Computed values

At the PBEsol level, Va$_\text{Zn}^{×}$ in Cd$_3$ZnS$_4$ in P$\bar{4}$3m (32-atom simulation cell) (remark: doubtful: the moment doesn't fit the electron count, so bands are partly filled on this k-mesh) shows a net spin magnetisation per cell of 0.704 μ_B and a largest single-site spin moment (m$_{max}$) of 0.057 μ_B.
According to PBEsol, Br$_\text{Te}$ (site 3 of 3) in PtSnS$_2$Te$_2$ in Cm (substitution level 1/8) (remark: doubtful) has a net spin magnetisation per cell of 0.202 μ_B and a largest single-site spin moment (m$_{max}$) of 0.048 μ_B.
At the r2SCAN level, Va$_\text{As}^{×}$ (site 4 of 5) in In$_6$PAs$_5$ in P3m1 (36-atom simulation cell) (remark: doubtful: the moment doesn't fit the electron count, so bands are partly filled on this k-mesh) shows a net spin magnetisation per cell of 0.875 μ_B and a largest single-site spin moment (m$_{max}$) of 0.065 μ_B.
At the AM05 level, Va$_\text{As}^{×}$ (next to 1 Al and 3 B) in BAl$_3$P$_2$As$_2$ in P3m1 (32-atom simulation cell) shows a net spin magnetisation per cell of 1 μ_B and a largest single-site spin moment (m$_{max}$) of 0.566 μ_B.